Computed values

unsupported (001) nanosheet comprising 6 cationic layers of m-Hf0.5Zr0.5O2 (P21/c), Hf and Zr in alternate planes, 2×1 cell, bare, doped with 1 Si for Hf per 53 Å² cell, dopants in the second cation layer at the face with the lower vacuum level before doping
functional: PBEsol on r²SCAN+rVV10 geometries
remark: not checked against measurements
energy to dissolve Si, consuming low cristobalite and producing monoclinic HfO2: 1.233 eV per Si
vacuum-level shift on doping at the face where the level was initially higher minus that at the face where it was initially lower: -0.07 eV

free-standing (110)-cut membrane of rutile-structured TiO2 (P42/mnm) comprising 6 cationic layers, 2×1 cell, bare, 1 Si_Ti per 38 Å² cell, dopants in the outermost cation layer
functional: LDA on r²SCAN+rVV10 geometries
remark: not checked against measurements
solution energy (taking up α-cristobalite and giving off rutile TiO2): 0.766 eV per Si
vacuum-level step change ΔΔE_vac (doped minus undoped, dopant side minus opposite side): 0.09 eV

unsupported (0001)-oriented slab of 6 cation layers from the P-3m1 hexagonal polymorph of La2O3, indexed on a 3.9 × 3.9 × 6.1 Å cell, 2×2 cell, bare, doped with 1 Si for La and 1 N for O per 53 Å² cell, dopants in the second cation layer
functional: one-shot HSE06 on r²SCAN+rVV10 orbitals and geometries
remark: not checked against measurements
solution energy (taking up α-cristobalite and NH3 and giving off hexagonal La2O3 and H2O): 3.112 eV per Si

a free-standing (111) film of 6 cation layers cut from monoclinic (P21/c) ZrO2, bare, doped with 1 Si for Zr per 49 Å² cell, dopants in the middle layers
functional: PBEsol on r²SCAN+rVV10 geometries
remark: not checked against measurements
energy to dissolve Si, consuming low cristobalite and producing monoclinic ZrO2: 2.014 eV per Si
absolute change on doping in the vacuum-level difference between the two faces: 0.37 eV